LDA on r2SCAN+rVV10 geometries run on polar o-phase (Pca21) ZrO₂ (001) film with 4 layers of metal ions and vacuum on both sides, polarization along c, 1 OH⁻ adsorbed on the positive surface and 1 H⁺ on the negative surface per 27 Å² cell (remark: not checked against measurements; sensitive to the arrangement of H) finished: E_vac at the face with positive polarisation charge referenced to E_vac at the face with negative polarisation charge = -0.02 eV